First-principles data

With HSE06 on r2SCAN geometries, we obtain for an O atom (bonded to 3 In at 2.09 to 2.12 Å) in a-InGaZnO4 obtained at a quenching rate of 3 K ps⁻¹ (melt-quench model no. 5, without defects) (remark: such values missed their lab check; a learned potential made the glass) a quadrupole coupling C_Q of ¹⁷O of 4.77 MHz.

With LDA on r2SCAN+rVV10 geometries, we obtain for a free-standing (100) slab of polar orthorhombic (Pca21) ZrO2 with 8 cation layers (polar axis along c, 2 O per surface replaced by 2 F each, per 26 Å² cell) (remark: not checked against measurements) a surface energy (mean of both faces, relative to the crystal and free HF and H2O at 0 K) of -1.16 J/m², an energy relative to the bulk monoclinic (P21/c) phase and free HF and H2O at 0 K of -193.5 meV per cation, an energy of the crystal that it was cut from relative to the bulk monoclinic (P21/c) phase of 40.1 meV per cation, an energy change from the bare film (per O replaced by 2 F, taking up HF and giving off H2O, negative if favorable) of -2.336 eV and a magnitude of the difference between its faces' vacuum levels of 0.00 eV.

With optB88-vdW//rev-vdW-DF2, we obtain for adsorbed SiF2I on Co/Si-terminated CoSi(100) (remark: the same calculation in rev-vdW-DF2 missed its lab check) a formation energy (against HF(g), SiH4(g), HI(g) and H2(g)) of -5.10 eV.

Calculations on Au_Si in low quartz (silicon(IV) oxide) (overall spin moment 2 μB when the defect charge is +1, 1 μB when it is 0) with r²SCAN (remark: the carrier changes its orbital on the way; one vibration describes it poorly; from an extrapolated curve; such barriers missed their lab check, and real ones can be far lower) yield a classical capture barrier from the configuration-coordinate curves (hole capture at charge 0) of 0.04 eV and a Marcus capture barrier (hole capture at charge 0) of 0.03 eV.

With rev-vdW-DF2, we obtain for atomic Si adsorbed on Si-terminated hexagonal MoSi2(10-11) (remark: this method missed its lab check) a formation energy (against SiH4(g) and H2(g)) of -0.61 eV.

With r2SCAN + T-matrix and Boltzmann transport, we obtain for Sn_Si in beta-trisilicon tetranitride (orientationally averaged, -2 charge state, Sn displaced on relaxation into an interstitial–vacancy-like pair, without phonon–carrier scattering) (remark: this method missed its lab check on dopants that give free carriers; the defect's scattering is probably a little low; this method makes the pure crystal's conductivity far too high; a defect's relative effect may be much too large) a threshold defect concentration (lowering the lattice thermal conductivity at 300 K by 10%) of 2.4e+18 cm⁻³ and a threshold defect concentration (lowering the lattice thermal conductivity at 300 K by 50%) of 3.4e+19 cm⁻³.

Calculations on the 5-cation-layer CeO2(111) slab (fluorite, Fm-3m) in vacuum (1 O replaced by 2 F apiece on each surface per 51 Å² cell) with r2SCAN+rVV10 (remark: not checked against measurements) yield a surface stress along the cell's 7.67 Å edge (positive if tensile) of 1.36 N/m, a surface stress perpendicular to the cell's 7.67 Å edge (positive if tensile) of 1.37 N/m and a magnitude of the shear surface stress along the cell's 7.67 Å edge of 0.00 N/m.

With r2SCAN on PBEsol geometries, we obtain for randomly placed interstitial N atoms in tungsten silicide (space group I4/mmm) (3.2 for every 100 atomic sites of the perfect crystal) a rough share of the projected density of states at the Fermi level (on W) of 84 %, a rough share of the projected density of states at the Fermi level (on Si) of 14 % and a rough share of the projected density of states at the Fermi level (on N) of 2 %.

Calculations on 1-hexyne adsorbed on amorphous HfO2 with 6.7 OH per nm² (1.19 nm² cell, gas at 10 Pa) with transition-state theory on optB88-vdW//r2SCAN+rVV10 (remark: not checked against measurements; one patch of a glass that a learned potential made) yield a log10 of the equilibrium fractional coverage by the intact molecule, ignoring reactions (250 °C) of -3.3.

Calculations on the Xe–Re pair (neutral atoms, isolated) (state: lowest found, energy reference: free atoms) with scalar-relativistic ωB97M-V (remark: not checked against measurements) yield an interaction energy (0.9 Å apart) of 510.0 eV, an interaction energy (1 Å apart) of 327.6 eV and an interaction energy (1.1 Å apart) of 214.2 eV.

With r²SCAN, we obtain for an O atom (bonded to 2 In, 1 Ga and 1 Zn; 3.52 Å from the defect) at interstitial H (charge -1; as a hydroxyl; nearest metals Ga at 2.2 Å, Zn at 2.2 Å, Ga at 2.5 Å, Zn at 2.6 Å and In at 3.1 Å) in amorphous In-Ga-Zn oxide (In:Ga:Zn = 4:2:3) (remark: not checked against measurements; a learned potential made the glass; metals trap two of the electrons, and in HSE06 such forms are almost never as stable as charge +1; includes a lasting rearrangement of the glass; without the cell's charged background, about 0.2 eV higher per unit of positive charge; with the core hole its sign may differ) an initial-state O 1s binding-energy shift (relative to its element's mean in the defect-free film) of -0.14 eV and an initial-state O 1s binding-energy shift (relative to the same atom without the defect) of -0.15 eV.

Calculations on an Al atom (in C2H6Al; bonded to 2 C, and to Cl of the surface) of reacted AlMe3 (split into C2H6AlCl (with Cl from the slab, with no bond to the surface) and CH3 (on Si)) on Cl–Si(100)(2×1) with one Si–Cl bond per dimer atom (adsorbed at a surface density of 0.85 × 10¹⁴ per cm²) with r2SCAN ΔSCF on r2SCAN+rVV10 geometries (remark: its lab check passed, but had no case like this; its calibration, in a metal, may not carry over; other products may be lower) yield a core-level Al 2p3/2 binding energy (from the vacuum level of the adsorbate-free surface, calibrated to one measured line) of 79.32 eV.